Computed values

ZrNbC2 (P4/mmm), (1,1) superlattice; r²SCAN; electron-phonon resistivity at 300 K 26.4 μΩ-cm [measured: Zr0.5Nb0.5C (alloy, Fm-3m): resistivity = 68 μΩ cm (before irradiation)]
AlBP2 (P3m1), ε_[1-100] = -1.5%, uniaxial; r²SCAN; atomic volume 15.8 Å3/atom